DFT results

* amorphous HfO2 with 6.7 OH per nm², reaction O-H* + Hf(NMe2)4 → O-Hf(NMe2)3* + HNMe2 (Hf(NMe2)4 = tetrakis(dimethylamido)hafnium) at a full inhibitor layer of trimethoxy(propyl)silane (bound by Si(nPr)(OMe)3 + H* → SiC5H13O2* + CH4O; 2.5 per nm²), less one molecule per cell,, 1.19 nm² cell: HSE06-D3(BJ)//r2SCAN+rVV10 (remark: not checked against measurements; one patch of a glass that a learned potential made; the top may be a constrained point on the way into the layer) transition-state energy (relative to the separated reactants) -0.26 eV, shift of the transition-state energy by the inhibitor (inhibited less uninhibited surface, each at its best site) 1.79 eV
* Cu2O(100) with 5.6 bridging OH per nm² (a model of copper's native oxide), reaction O-H* + Hf(NMe2)4 → O-Hf(NMe2)3* + HNMe2 (Hf(NMe2)4 = tetrakis(dimethylamido)hafnium) at a full inhibitor layer of butylphosphonic acid (bound by BuPO3H2 + OH* → PC4H10O3* + H2O; 5.6 per nm²), less one molecule per cell,, 1.43 nm² cell: HSE06-D3(BJ)//r2SCAN+rVV10 (remark: not checked against measurements; a surface atom is drawn up, over an unknown barrier; from a constrained structure, not a true saddle; the reference layer relaxed to a lower form) transition-state energy (relative to the separated reactants) 6.88 eV, activation barrier (from the adsorbed state) 7.61 eV
* bare Co(0001) surface, reaction Ru(tmm)(CO)3 → C7H5O3Ru* + H* (by C-H scission; Ru(tmm)(CO)3 = tricarbonyl(trimethylenemethane)ruthenium) at a full inhibitor layer of aniline (bound by aniline → C6H6N* + ½ H2; 2.0 per nm²), less one molecule per cell,, surface cell area 1.47 nm²: r2SCAN+rVV10 (remark: not checked against measurements; other bonds change too; the inhibitors move aside, over an unknown barrier; the top may be a constrained point on the way into the layer) transition-state energy (relative to the separated reactants) 0.02 eV, shift of the transition-state energy by the inhibitor (inhibited less uninhibited surface, each at its best site) 2.41 eV
* amorphous Si3N4 with 4.3×10¹⁴ cm⁻² NH2 and 4.3×10¹⁴ cm⁻² NH, reaction RuO4 → RuO4* (in which the surface's Si-N bond parts) at a full inhibitor layer of acetylacetone (enol) (bound by Hacac + NH2* → C5H7O2* + NH3; 3.4 per nm²), less one molecule per cell,, surface cell area 1.16 nm²: optB88-vdW//r2SCAN+rVV10 (remark: not checked against measurements; from a constrained structure, not a true saddle; its edge-sharing tetrahedra may be unusually reactive; one patch of a glass that a learned potential made; other bonds change too; the slab has a lower form) transition-state energy (relative to the separated reactants) 3.61 eV, activation barrier (from the adsorbed state) 4.30 eV, shift of the transition-state energy by the inhibitor (inhibited less uninhibited surface, each at its best site) 3.42 eV
* borophosphosilicate glass (BPSG) with 3 B and 2 P atoms per 14 Si atoms (Si28B6P4O75 cell), reaction Si-O + HF → Si-F + H-O of one molecule with one Si-O bond, for cleavage of one 1.61 Å bond chosen for its low final-state energy, with attack on Si bound to 4 O and the leaving-group O joining 1 B and 1 Si at 130°: rev-vdW-DF2 on r2SCAN+rVV10 geometries (remark: barely checked against measurements; the glass is a bond-switching model; probably about 0.2 eV too low, to judge by coupled cluster on molecules) transition-state energy (relative to the free gas and the empty glass) 1.13 eV, activation barrier (from the molecule's lowest state beside the bond) 1.31 eV
* bare Ru(0001) surface, reaction MoO2Cl2 → MoO2Cl* + Cl* at a full inhibitor layer of ethanol (bound by EtOH → C2H5O* + ½ H2; 5.7 per nm²), less one molecule per cell,, surface cell area 1.57 nm²: optB88-vdW//r2SCAN+rVV10 (remark: not checked against measurements; the inhibitors move aside, over an unknown barrier; the top may be a constrained point on the way into the layer) transition-state energy (relative to the separated reactants) -0.46 eV
* amorphous SiO2 film surface with an areal OH density of 4.1/nm², reaction [C2H5O]* + MoF6 → F* + [C2H5O]MoF5 at a full inhibitor layer of ethanol (bound by EtOH + OH* → C2H5O* + H2O; 3.4 per nm²), less one molecule per cell,, surface cell area 1.45 nm²: HSE06-D3(BJ)//r2SCAN+rVV10 (remark: not checked against measurements; one patch of a glass that a learned potential made; the slab has a lower form) transition-state energy (relative to the separated reactants) 1.01 eV, activation barrier (from the adsorbed state) 1.39 eV, reaction energy (from the separated reactants to the adsorbed products) -0.98 eV, reaction energy (from the separated reactants to the separated products) -0.49 eV
* amorphous Al2O3 film surface with an areal OH density of 7.2/nm², reaction O-[C3H9Si]* + Ru(EtCp)2 → O-Ru(EtCp)* + [C3H9Si]EtCp (Ru(EtCp)2 = bis(ethylcyclopentadienyl)ruthenium) at a full inhibitor layer of (dimethylamino)trimethylsilane (bound by SiMe3(NMe2) + H* → SiC3H9* + C2H7N; 2.7 per nm²), less one molecule per cell,, surface cell area 1.11 nm²: r2SCAN+rVV10 (remark: not checked against measurements; one patch of a glass that a learned potential made; the slab has a lower form) transition-state energy (relative to the separated reactants) 2.74 eV, activation barrier (from the adsorbed state) 3.66 eV, reaction energy (from the separated reactants to the adsorbed products) 2.56 eV, reaction energy (from the separated reactants to the separated products) 3.58 eV
* Si(100)-2×1:H, with a single H on every dimer atom, reaction Si-H* + Mo(PhEt)2 → Si-Mo(PhEt)(PhEt·H)* (Mo(PhEt)2 = bis(ethylbenzene)molybdenum), surface cell area 1.18 nm²: HSE06-D3(BJ)//r2SCAN+rVV10 (remark: r2SCAN+rVV10 missed its lab check on barriers; a lower path may exist; a structure isn't fully relaxed; crowded by its periodic images; the saddle may be that of another motion) transition-state energy (relative to the separated reactants) 0.62 eV
* bare W(110), reaction Mo(MeCp)(CO)2(NO) → O* + C8H7MoNO2* (Mo(MeCp)(CO)2(NO) = dicarbonyl(methylcyclopentadienyl)(nitrosyl)molybdenum) at a full inhibitor layer of acetic acid (bound by AcOH → C2H3O2* + ½ H2; 7.4 per nm²), less one molecule per cell,, 1.48 nm² cell: r2SCAN+rVV10 (remark: not checked against measurements) transition-state energy (relative to the separated reactants) 1.11 eV, activation barrier (from the adsorbed state) 1.60 eV
* bare Mo(110) surface, reaction Ru(tmm)(CO)3 → Ru(tmm)(CO)2* + CO* (Ru(tmm)(CO)3 = tricarbonyl(trimethylenemethane)ruthenium) at a full inhibitor layer of butanethiol (bound by BuSH → C4H9S* + ½ H2; 5.9 per nm²), surface cell area 1.54 nm²: rev-vdW-DF2//r2SCAN+rVV10 (remark: not checked against measurements; from a constrained structure, not a true saddle; the inhibitors move aside, over an unknown barrier) transition-state energy (relative to the separated reactants) 3.32 eV, activation barrier (from the adsorbed state) 3.62 eV, shift of the transition-state energy by the inhibitor (inhibited less uninhibited surface, each at its best site) 8.07 eV
* vitreous Na2Si2O5, reaction Si-O + H2O → Si-OH + H-O of one molecule with one Si-O bond, lowest among the bonds of this kind examined: r2SCAN+rVV10 (remark: barely checked against measurements; a learned potential made the glass; probably about 0.2 eV too low, to judge by coupled cluster on molecules; the search is unsure in glasses with a metal; the attacked bond doesn't fully break) transition-state energy (relative to the free gas and the empty glass) -0.06 eV
* bare TiN(100), reaction MoCp2H2 → MoH2(C5H5)* + C5H5* (MoCp2H2 = bis(cyclopentadienyl)dihydridomolybdenum) at a full inhibitor layer of butanethiol (bound by BuSH → C4H9S* + ½ H2; 5.6 per nm²), less one molecule per cell,, 1.78 nm² cell: r2SCAN+rVV10 (remark: not checked against measurements; from a constrained structure, not a true saddle; the inhibitors move aside, over an unknown barrier; the reference layer relaxed to a lower form) transition-state energy (relative to the separated reactants) 3.11 eV, activation barrier (from the adsorbed state) 3.62 eV, shift of the transition-state energy by the inhibitor (inhibited less uninhibited surface, each at its best site) 5.19 eV
* OSG (SiCOH) with a Si-CH2-Si to Si-O-Si ratio of 1:3 (Si32C16O48H32 cell), reaction Si-C + HF → Si-F + H-C of one molecule with one Si-C bond, for one 1.87 Å Si–C bond selected for low product energy, attacked Si coordinated by 2 O and 2 C, leaving C by 2 H and 2 Si, at 107°, 111° and 116° to the breaking bond: r2SCAN+rVV10 (remark: barely checked against measurements; the glass is a bond-switching model; probably about 0.2 eV too low, to judge by coupled cluster on molecules) transition-state energy (relative to the free gas and the empty glass) 1.22 eV, activation barrier (from the molecule's lowest state beside the bond) 1.75 eV
* disordered RuO2 layer on Ru(0001), with 3.8 OH per nm² (a model of ruthenium's native oxide), reaction pyridine → C5H5N* (in which its C bonds to the surface's O), surface cell area 1.57 nm²: r2SCAN+rVV10 (remark: this method missed its lab check on barriers; a higher saddle may lie on the way; one patch of a glass that a learned potential made) transition-state energy (relative to the separated reactants) 0.51 eV
* bare Cu(111) surface, reaction HfCp(NMe2)3 → C11H22HfN3* + H* (by C-H scission; HfCp(NMe2)3 = (cyclopentadienyl)tris(dimethylamido)hafnium) at a full inhibitor layer of hexafluoroacetylacetone (enol) (bound by Hhfac → C5HO2F6* + ½ H2; 2.7 per nm²), less one molecule per cell,, surface cell area 1.48 nm²: rev-vdW-DF2//r2SCAN+rVV10 (remark: not checked against measurements; an unconfirmed saddle; the inhibitors move aside, over an unknown barrier) transition-state energy (relative to the separated reactants) -0.32 eV, activation barrier (from the adsorbed state) 0.59 eV, shift of the transition-state energy by the inhibitor (inhibited less uninhibited surface, each at its best site) 0.02 eV
* amorphous TiO2 film surface with an areal OH density of 4.1/nm², reaction O-H* + MoO2Cl2 → O-MoO2Cl* + HCl at a full inhibitor layer of acetylacetone (enol) (bound by Hacac + OH* → C5H7O2* + H2O; 2.0 per nm²), less one molecule per cell,, surface cell area 1.46 nm²: HSE06-D3(BJ)//r2SCAN+rVV10 (remark: not checked against measurements; from a constrained structure, not a true saddle; one patch of a glass that a learned potential made) transition-state energy (relative to the separated reactants) -0.66 eV, activation barrier (from the adsorbed state) 0.55 eV, shift of the transition-state energy by the inhibitor (inhibited less uninhibited surface, each at its best site) 0.41 eV
* vitreous Ta2O5, reaction Ta-O + HF → Ta-F + H-O of one molecule with one Ta-O bond, lowest among the bonds of this kind examined: r2SCAN+rVV10 (remark: barely checked against measurements; a learned potential made the glass; probably about 0.2 eV too low, to judge by coupled cluster on molecules; the search is unsure in glasses with a metal; the molecule may have easier ways to react; the attacked bond doesn't fully break) transition-state energy (relative to the free gas and the empty glass) -0.42 eV
* vitreous HfSiO4, reaction Si-O + H2 → Si-H + H-O of one molecule with one Si-O bond, single typical site: bond length 1.62 Å, Si under attack with 4 O neighbors, departing O with 2 Si neighbors and a bond angle of 133°: rev-vdW-DF2 on r2SCAN+rVV10 geometries (remark: barely checked against measurements; a learned potential made the glass; probably about 0.2 eV too low, to judge by coupled cluster on molecules; the search is unsure in glasses with a metal) transition-state energy (relative to the free gas and the empty glass) 2.50 eV, activation barrier (from the molecule's lowest state beside the bond) 2.58 eV
* NH2/OH/NH-terminated amorphous Si2N2O (1.7, 3.4 and 3.4 groups/nm², respectively), reaction N-H* + Si2H6 → N-SiH2(SiH3)* + H2, surface cell area 1.18 nm²: ωB97M-V//r2SCAN+rVV10 with a CCSD(T) cluster correction (remark: r2SCAN+rVV10 missed its lab check on barriers; its edge-sharing tetrahedra may be unusually reactive; one patch of a glass that a learned potential made; the slab has a lower form) transition-state energy (relative to the separated reactants) 1.24 eV
* clean (001) surface of C54-type TiSi2, reaction [C4H9S]* + Hf(NMe2)4 → NMe2* + [C4H9S]Hf(NMe2)3 (Hf(NMe2)4 = tetrakis(dimethylamido)hafnium) at a full inhibitor layer of butanethiol (bound by BuSH → C4H9S* + H*; 5.1 per nm²), surface cell area 1.57 nm²: optB88-vdW//r2SCAN+rVV10 (remark: not checked against measurements; from a constrained structure, not a true saddle; the slab has a lower form) transition-state energy (relative to the separated reactants) 3.79 eV, activation barrier (from the adsorbed state) 4.57 eV
* hydrogenated amorphous SiCN with 39 atomic percent hydrogen (simulated as Si36N22C28H54), reaction Si-CH3 + H2 → Si-H + CH4 of one molecule with one Si-CH3 bond, one site picked for a low-lying TS, d(Si–C) = 1.86 Å, attacked Si bound to 3 N + 1 C, leaving C to 3 H + 1 Si, ∠Si–C–X = 109°, 112°, 113°: r2SCAN+rVV10 (remark: barely checked against measurements; the glass is a bond-switching model; other bonds change too; probably about 0.2 eV too low, to judge by coupled cluster on molecules) transition-state energy (relative to the free gas and the empty glass) 2.57 eV, activation barrier (from the molecule's lowest state beside the bond) 2.66 eV
* hydroxylated ZrO2(-111) in the monoclinic phase, with 4.5 bridging OH/nm², reaction Zr(NMe2)4 → Zr(NMe2)3* + NMe2* (Zr(NMe2)4 = tetrakis(dimethylamido)zirconium) at a full inhibitor layer of acetic acid (bound by AcOH + OH* → C2H3O2* + H2O; 4.5 per nm²), less one molecule per cell,, surface cell area 1.33 nm²: HSE06-D3(BJ)//r2SCAN+rVV10 (remark: not checked against measurements; from a constrained structure, not a true saddle) transition-state energy (relative to the separated reactants) -0.17 eV, activation barrier (from the adsorbed state) 0.96 eV, shift of the transition-state energy by the inhibitor (inhibited less uninhibited surface, each at its best site) 1.78 eV
* hydrogenated amorphous silicon carbide (a-SiC:H, 42 at.% H, Si40C44H60 cell), reaction Si-H + H2O → Si-OH + H2 of one molecule with one Si-H bond, at one 1.49 Å bond selected for a low transition-state energy, attacked Si coordinated by H (1.49 Å) and three C (1.86, 1.90 and 1.92 Å), leaving H by 1 Si: r2SCAN+rVV10 (remark: barely checked against measurements; the glass is a bond-switching model; probably about 0.2 eV too low, to judge by coupled cluster on molecules) transition-state energy (relative to the free gas and the empty glass) 1.19 eV, activation barrier (from the molecule's lowest state beside the bond) 1.61 eV
* a-WO3 with 4.1 OH/nm² (W native oxide model), reaction O-H* + Ru(EtCp)2 → O-Ru(EtCp)* + EtCpH (Ru(EtCp)2 = bis(ethylcyclopentadienyl)ruthenium) at a full inhibitor layer of acetic acid (bound by AcOH + OH* → C2H3O2* + H2O; 3.4 per nm²), surface cell area 1.46 nm²: rev-vdW-DF2//r2SCAN+rVV10 (remark: not checked against measurements; from a constrained structure, not a true saddle; one patch of a glass that a learned potential made) transition-state energy (relative to the separated reactants) 2.17 eV, activation barrier (from the adsorbed state) 2.96 eV, shift of the transition-state energy by the inhibitor (inhibited less uninhibited surface, each at its best site) 2.17 eV
* amorphous SiO2 with one OH group to six Si (modelled as Si36O75H6), reaction Si-OH + H2O → Si-OH + H2O of one molecule with one Si-OH bond, at one 1.6 Å bond picked as typical, with the attacked Si bonded to 4 O, and the leaving O to 1 H and 1 Si at an angle of 126° to the bond: r2SCAN on r2SCAN+rVV10 geometries (remark: barely checked against measurements; the glass is a bond-switching model; probably about 0.2 eV too low, to judge by coupled cluster on molecules) transition-state energy (relative to the free gas and the empty glass) 1.02 eV